DFT results

CH3C(CH2)OH adsorbed on Ir(211) was studied in RPBE//rev-vdW-DF2 (remark: the same calculation in rev-vdW-DF2 missed its lab check on binding energies), where its ΔG of adsorption at 200 °C and a pressure of 10 Pa, harmonic adsorbate model equals 0.35 eV, its ΔG of adsorption at 300 °C and a pressure of 10 Pa, harmonic adsorbate model equals 0.63 eV and its ΔG of adsorption at 400 °C and a pressure of 10 Pa, harmonic adsorbate model equals 0.91 eV.
BHOH adsorbed on Mo(110) was studied in rev-vdW-DF2, where its minimum adsorbate–surface B–Mo distance equals 2.19 Å, its minimum adsorbate–surface H–Mo distance equals 1.84 Å, its B–H bond distance in the adsorbate equals 1.34 Å, its B–O bond distance in the adsorbate equals 1.37 Å and its O–H bond distance in the adsorbate equals 0.97 Å.
An ordered monolayer of the thiol C10H5F17S (R-SH → RS* + ½ H2, R = 1H,1H,2H,2H-perfluorodecyl) on clean copper (111) surface (3.64 molecules per square nanometre, with 2 in the computational cell) was studied in rev-vdW-DF2 (remark: not checked against measurements; without the metal adatoms that real thiolates bind), where its average reaction energy per adsorbate (uncoated surface and gas as reference, negative = favourable) equals -1.77 eV and its area-normalized reaction energy with respect to the uncoated substrate and the vapor (negative values favorable) equals -6.5 eV/nm².
the dissociation of gaseous CuBr into Cu and Br atoms was studied in CCSD(T)//ωB97X-D3(BJ) (remark: not checked against measurements; includes a large, rough spin-orbit shift), where its BDE(0 K) equals 3.28 eV.
Within harmonic transition-state theory on rev-vdW-DF2, SiH3N(CH3)2* → N(CH3)2* + SiH3* on TiSi2(021) (C49, Si-term., a < c < b) (remark: this method missed its lab check on barriers; the surface itself rearranges; the barrier may be too low, as DFT didn't follow the whole path) is found to have a 200 °C forward rate constant, log10(k/s⁻¹) of 7.5, a 300 °C forward rate constant, log10(k/s⁻¹) of 8.5, a 400 °C forward rate constant, log10(k/s⁻¹) of 9.3, a base-10 logarithm of the per-site reverse rate constant in s⁻¹ at 300 °C and unit coverages of 2.6 and a base-10 logarithm of the reactive sticking coefficient at 300 °C of -0.1.
cubic zirconium nitride (DFT-r2SCAN optimised crystal structure) was studied in r2SCAN + Boltzmann transport with a constant relaxation time (remark: this method missed its lab check on Hall coefficients for a constant mean free path), where its ordinary RH at 295 K (low-field limit, negative if electron-like) equals -1.26 ×10⁻¹⁰ m³/C.
Within transition-state theory on r2SCAN+rVV10, the reaction MoCl5 → MoCl4* + Cl* at a full inhibitor layer of acetic acid (bound by AcOH + OH* → C2H3O2* + H2O; 5.4 per nm²) on amorphous Al2O3 with 7.2 OH per nm² (1.11 nm² cell, gas at 10 Pa) (remark: not checked against measurements; from a constrained structure, not a true saddle; one patch of a glass that a learned potential made; the final products' energy is unknown; the reference layer relaxed to a lower form; the slab has a lower form; with estimated vibrations) is found to have a log₁₀ of the net reaction rate per surface site (s⁻¹) at 250 °C, side reactions ignored of -28.9, a log₁₀ of the net reaction rate per surface site (s⁻¹) at 400 °C, side reactions ignored of -23.0 and a log₁₀ of the net reaction rate per surface site (s⁻¹) at 550 °C, side reactions ignored of -19.2.
Within PBEsol on HSE06 geometries, a missing phosphorus atom (VP) in zincblende gallium phosphide [F-43m, no. 216] (charge -2, spin 1/2, about C2 symmetry, nucleus: Ga with 4 P at 2.37 to 2.39 Å, 4.26 Å from the atom with the most spin, mean of 2 alike) (remark: this charge is never the stable one; the isotropic part lacks core polarization) is found to have an isotropic hf interaction constant a of ⁶⁹Ga of 184 MHz and a ⁶⁹Ga anisotropic hyperfine parameter b (A∥ = a + 2b) of 5.16 MHz.
zinc blende AlN with Ga on 33.3% of the cation sites (stress-free, one quasi-random Al32Ga16N48 cell) was studied in HSE06 on r2SCAN+rVV10 geometries (remark: not checked against measurements), where its valence band offset relative to the wurtzite phase (anion-aligned) equals -0.07 eV and its conduction band minimum relative to that of the wurtzite phase, anion-aligned equals -0.31 eV.
Within RPBE//rev-vdW-DF2, CH2C(CH)CH2 adsorbed on θ-CuAl2(001) with Al termination (remark: the same calculation in rev-vdW-DF2 missed its lab check; the surface itself rearranges) is found to have an E_f (vs. CH4(g), H2(g)) of 4.47 eV.
A native gallium interstitial (Ga_i) in wurtzite gallium nitride [P63mc, no. 186] (charge +2, spin 1/2, about C3v symmetry, nucleus: N with 4 Ga at 1.94 to 1.95 Å, 4.91 Å from the atom with the most spin, mean of 3 alike) was studied in DD-PBE0 on HSE06 geometries, where its isotropic ¹⁴N hfcc equals 4.15 MHz, its ¹⁴N anisotropic hyperfine constant b (A∥ = a + 2b) equals 0.42 MHz, its e²Qq/h (¹⁴N) equals 0.18 MHz and its local spin population from Voronoi analysis equals 0.009 electrons.
LaNi2Si [R-3m, no. 166] was studied in r2SCAN + Boltzmann transport (remark: this method missed its lab check), where its electron-phonon resistivity at 295 K along [100] equals 12.2 μΩ·cm, its c-axis phonon-limited resistivity at 295 K equals 47.0 μΩ·cm and its direction-averaged phonon-limited resistivity at 295 K equals 16.2 μΩ·cm.